First-principles data

## Hf2ZrTiN4Br4, sheet, +2.25% biaxial strain in its plane
r²SCAN results
calculated lowest direct bandgap: 1.628 eV

## vanadium disulfide, isolated sheet, uniaxial ΔL/L$_0$ = +1.5% along the in-plane direction orthogonal to a shortest lattice vector
PBEsol results
WF: 5.5 eV